Simulation summary

According to r²SCAN+rVV10, Sn3Se2S in Pnma has a bulk modulus B of 31 GPa.
According to a fit to the RPA's screening (on r²SCAN's bands), tetragonal Al1 Cd2 Cu1 Te4 in I-4, no. 82 has a reciprocal screening length of 1.15 Å⁻¹.
According to HSE06, orthorhombic Be1 O3 Si1 in Ibam, no. 72 has a magnetic moment of 0.0 μB/atom.
According to r²SCAN+rVV10, rhombohedral Ir1 Rh1 S3 in R-3, no. 148 has a formation energy from the elements of -0.6 eV atom⁻¹.